Q: What does r2SCAN give for the (100) face of CCOC (Ca2CuO2Cl2) in I4/mmm, no. 139 (3.8 Å thick layer)?
A: The electronic DOS in a window of about ±0.2 eV centered on the Fermi energy is 0.186 states/eV per atom.

Q: What does PBE give for the (010) face of NiCu5 in C2/m, no. 12 (15.1 Å thick layer)?
A: The electronic DOS in a window of about ±0.2 eV centered on the Fermi energy is 0.454 states/eV per atom.